| Formula | Symmetry | Functional | Result |
|---|---|---|---|
| SrMgP3O2N5 | P2_1/c, monoclinic | r²SCAN | electron density of states mass 0.69 m_e; effective density of conduction states at 300 K 1.4e+19 per cm³; distance to the next conduction band 0.23 eV; hole mass 4.4 m_e; hole density of states mass 4.1 m_e; effective density of valence states at 300 K 2.1e+20 per cm³ |
| α-BaCr2O7 | - | r²SCAN | electron density of states mass 8.5 m_e; effective density of conduction states at 300 K 6.2e+20 per cm³; distance to the next conduction band 0.00 eV; hole mass 24 m_e; hole density of states mass 13 m_e; effective density of valence states at 300 K 1.2e+21 per cm³ |
| K4Co(PO4)2 | C2/m, monoclinic | r2SCAN+U | electron density of states mass 18 m_e; effective density of conduction states at 300 K 1.9e+21 per cm³; distance to the next conduction band of its spin 0.84 eV; distance to the conduction bottom of the other spin 1.40 eV; hole mass 6.0 m_e; hole density of states mass 6.0 m_e |
| Al2PuCl8 | C2/c, monoclinic | r2SCAN+rVV10 | electron density of states mass 19 m_e; effective density of conduction states at 300 K 2e+21 per cm³; distance to the next conduction band of its spin 0.00 eV; distance to the conduction bottom of the other spin 0.63 eV; hole density of states mass 13 m_e; effective density of valence states at 300 K 1.2e+21 per cm³ |
| Pd(NH3)2(NO2)2 | P-1 | r2SCAN+rVV10 | electron density of states mass 2.1 m_e; effective density of conduction states at 300 K 7.8e+19 per cm³; distance to the next conduction band 0.81 eV; hole mass 7.4 m_e; hole density of states mass 11 m_e; effective density of valence states at 300 K 9.5e+20 per cm³ |
| CaCO3 | P2_1, monoclinic | r²SCAN | electron density of states mass 2.8 m_e; effective density of conduction states at 300 K 1.1e+20 per cm³; distance to the next conduction band 0.42 eV; hole mass 3.9 m_e; hole density of states mass 6.0 m_e; effective density of valence states at 300 K 3.7e+20 per cm³ |
| CaSc2Te4 | Imma, orthorhombic | r2SCAN+rVV10 | electron density of states mass 0.54 m_e; effective density of conduction states at 300 K 1e+19 per cm³; distance to the next conduction band 0.07 eV; hole mass 0.49 m_e; hole density of states mass 0.52 m_e; effective density of valence states at 300 K 9.3e+18 per cm³ |
| C22H24Cl2N2O4 | P-1, triclinic | r2SCAN+rVV10 | electron density of states mass 20 m_e; effective density of conduction states at 300 K 2.2e+21 per cm³; distance to the next conduction band 0.39 eV; hole density of states mass 16 m_e; effective density of valence states at 300 K 1.6e+21 per cm³; distance to the next valence band 0.70 eV |